Simulation summary

Ba2O7SrTi2 (I4/mmm, #139) by r2SCAN shifted to the HSE06 gap => n⊥c (λ = 589 nm) 2.22, n (E ∥ c, λ = 589 nm) 2.26
Li2ZnSiSe4 (I-4) by r2SCAN shifted to the HSE06 gap => n⊥c (λ = 589 nm) 2.36, n (E ∥ c, λ = 589 nm) 2.39
Cd4BeSe5 (I-4) by r2SCAN+rVV10 shifted to the HSE06 gap => n⊥c (λ = 589 nm) 2.77, n (E ∥ c, λ = 589 nm) 2.79
Ag2F8GaNa (C2/m, #12) by r2SCAN shifted to the HSE06 gap => index of refraction at 29° to the a-axis for a wavelength of 589 nm 1.54, principal refractive index at 589 nm (30° from b) 1.79, refractive index (589 nm, 45° from c) 1.82
Ca2LuO6Sb (R-3, #148) by r2SCAN shifted to the HSE06 gap => n⊥c (λ = 589 nm) 1.91, n (E ∥ c, λ = 589 nm) 1.88
Sr6N3Br2Cl (P-3m1) by r2SCAN shifted to the HSE06 gap => n⊥c (λ = 589 nm) 2.19, n (E ∥ c, λ = 589 nm) 2.20
BiLa3Te6 (Cmc2_1, #36) by r2SCAN+rVV10 shifted to the HSE06 gap => refractive index at 589 nm for light polarized along a 3.82, index of refraction along b at a wavelength of 589 nm 3.53, n (E ∥ c, λ = 589 nm) 4.03
AgLiSe (Fddd, #70) by r2SCAN shifted to the HSE06 gap => refractive index at 589 nm for light polarized along a 2.60, index of refraction along b at a wavelength of 589 nm 2.60, n (E ∥ c, λ = 589 nm) 2.52
CuMg2GaS4 (I-42m) by r2SCAN shifted to the HSE06 gap => n⊥c (λ = 589 nm) 2.35, n (E ∥ c, λ = 589 nm) 2.27
B2NaO6Rb3 (P-3m1, #164) by r2SCAN shifted to the HSE06 gap => n⊥c (λ = 589 nm) 3.31, n (E ∥ c, λ = 589 nm) 1.55
Ca2SeTe (P4/mmm, #123) by r2SCAN+rVV10 shifted to the HSE06 gap => n⊥c (λ = 589 nm) 2.50, n (E ∥ c, λ = 589 nm) 2.48
AsCdIZn (R3m, #160) by r2SCAN+rVV10 shifted to the HSE06 gap => n⊥c (λ = 589 nm) 3.12, n (E ∥ c, λ = 589 nm) 2.90